When an O atom (bonded to 2 In and 1 Ga at 1.81 to 2.13 Å) in a-InGaO (In:Ga = 3:1) (quenched structure 6, no defects) is calculated with r²SCAN with semicore states (remark: such values missed their lab check; a learned potential made the glass), the quadrupole coupling C_Q of ¹⁷O is 5.34 MHz. We ran DD-r²SCAN on the Ga$_\text{Zr}$ defect in monoclinic ZrO$_2$ (total spin moment of 3 μB in the +2 charge state and 2 μB in the +1 charge state) (remark: the same atoms are lower as another defect; the host also self-traps holes; from an extrapolated curve; such barriers missed their lab check, and real ones can be far lower) and found that its classical capture barrier from the configuration-coordinate curves (hole capture at charge +1) is 0.05 eV and its Marcus capture barrier (hole capture at charge +1) is 0.05 eV.